DFT results

[transition-state theory on CCSD(T)//PBE0-D3(BJ)] gas-phase reaction Zn(vinyl)2 → ZnH(vinyl) + C2H2 (remark: not checked against measurements): lg(k∞/s⁻¹) at T = 200 °C = -13.3, lg(k∞/s⁻¹) at T = 300 °C = -8.7, lg(k∞/s⁻¹) at T = 400 °C = -5.4
[HSE06 (partly with r2SCAN force constants) + T-matrix and Boltzmann transport] β-silicon carbide, O interstitial, electrically neutral (remark: the same calculation in r2SCAN missed its lab check; from a small supercell, whose images affect the defect strongly; rough, as an atom is too loosely held to be harmonic): defect concentration giving ΔκL/κL,0 = −10% at 300 K = 6.6e+18 cm^-3, defect concentration giving ΔκL/κL,0 = −50% at 300 K = 9.7e+19 cm^-3
[LAK ΔSCF on r2SCAN geometries] non-crystalline InGaZnO4, O atom (neighbours Ga at 1.91 Å (which has 5 O), In at 2.11 Å (5 O), In at 2.15 Å (6 O); 2.41 Å from the defect) at an O vacancy (charge 0; the missing O was bonded to 1 In and 3 Ga; nearest metals Ga at 1.8 Å, Ga at 2.3 Å, Ga at 2.3 Å, In at 2.4 Å and Ga at 3.6 Å) (remark: not checked against measurements; a learned potential made the glass; it may ionize in a larger cell): O 1s core-level binding energy shift relative to the O average in the defect-free film = -0.53 eV
[harmonic transition-state theory on rev-vdW-DF2] dissociation of adsorbed SiH2 into adsorbed SiH and H on the Ni/Si-terminated NiSi(111) surface (remark: this method missed its lab check on barriers; the saddle has no imaginary mode on a rigid slab; the surface itself rearranges): lg(k_fwd/s⁻¹) at 200 °C = 9.5, lg(k_fwd/s⁻¹) at 300 °C = 10.0, lg(k_fwd/s⁻¹) at 400 °C = 10.4, log10 of the reverse rate coefficient in s⁻¹ per surface site at 300 °C, for unit coverages of the reacting species = 2.1
[RPBE//rev-vdW-DF2] SiHOC(CH3)(CHC(CH3)(O)) on Ru(10-11) (remark: the same calculation in rev-vdW-DF2 missed its lab check; some starts fell apart, so it may be short-lived): formation energy relative to CH4(g), H2O(g), SiH4(g) and H2(g) = 4.63 eV
[r2SCAN-D4//ωB97X-D3(BJ)] gaseous LaCp2, name: bis(cyclopentadienyl)lanthanum (remark: not checked against measurements; a ground state's spin is unsure; not a one-electron transition, so may not be a spectrum's first strong band): vertical electron detachment energy of the anion = 0.49 eV
[ωB97M-V//r2SCAN+rVV10] a-HfO2 (6.7 OH/nm²), Hf(NO3)4 adsorbed, lateral cell area: 1.19 nm² (remark: not checked against measurements; a lower, reacted state exists; one patch of a glass that a learned potential made): molecular ΔE_ads (negative for binding) = -2.56 eV
[HISS + transition-state theory with r2SCAN prefactors] oxygen vacancy in amorphous In–Ga–O (In:Ga = 3:1), N = 180 atoms, sample 3 (remark: a learned potential made the glass; not checked against measurements): activation energy of diffusion for the defect in the +2 charge state, 100–400 °C = 1.40 eV, log₁₀(D₀ / cm² s⁻¹) for charge state +2, 100–400 °C = -0.7